First-principles data

Within PBEsol, SrPb3TiVO8 (space group Amm2) (remark: doubtful: the cell and its end members may not have kept one structure) is found to have an energy of mixing from SrPb3V2O8 and SrPb3Ti2O8 in the Amm2 structure of 10.29 meV/atom.